First-principles data

HSE06 hybrid DFT predicts that a (010)-oriented surface of ordered Ga₀.₅Al₀.₅As₀.₅Sb₀.₅ (Pmc2₁) (d_slab = 21.6 Å) has a surface energy of 0.5 J/m². DFT (PBEsol) predicts that a (110)-oriented surface of Ge₅Te₆ (C2/m) (d_slab = 5.8 Å) has a surface energy of 0.3 J/m². DFT (PBEsol) predicts that the (010) surface of RbHS (P21/m) (20.2 Å film) has a surface energy of 0.2 J/m². r2SCAN meta-GGA gives a (110)-oriented surface of Sc₈RuCu₂ (C2/m) (d_slab = 4.5 Å) a surface energy of 1.4 J/m². DFT (PBEsol) predicts that the (001) surface of MnNi5Zn6 (Immm) (11.3 Å film) has a surface energy of 1.9 J/m². DFT (PBEsol) predicts that a (11-20)-oriented surface of AgCu₄Al₃ (P3m1) (d_slab = 6.8 Å) has a surface energy of 1.2 J/m². MACE-MPA-0 (machine-learned potential) predicts that a (10-10)-oriented surface of Nb₂IrCo₃ (P6₃/mmc) (d_slab = 8.2 Å) has a surface energy of 2.3 J/m². r2SCAN meta-GGA gives a (100)-oriented surface of YSc₂N₃ (Cmcm) (d_slab = 11.4 Å) a surface energy of 1.7 J/m². DFT (PBEsol) gives a (110)-oriented surface of Rb₂Co₂NiS₄ (Fmmm) (d_slab = 4.9 Å) a surface energy of 0.8 J/m². DFT (PBEsol) predicts that a (110)-oriented surface of Pd₃InSn₂ (Cmcm) (d_slab = 12.2 Å) has a surface energy of 1.1 J/m². DFT (PBEsol) predicts that a (010)-oriented surface of ordered Tl₂S₀.₅Se₀.₅ (C2/m) (d_slab = 4.4 Å) has a surface energy of 0.3 J/m². rev-vdW-DF2 predicts that the (100) surface of Pd4Au3Sn (I4/mmm) (6.3 Å film) (remark: doubtful: it includes the strain energy of another functional's geometry) has a surface energy of 1.3 J/m².